Simulation summary

compound & space group & method & formation energy [eV per atom] \\
\hline
tetragonal CuPt3Ba2Si4 & P-4m2 & DFT-r2SCAN & -0.72 \\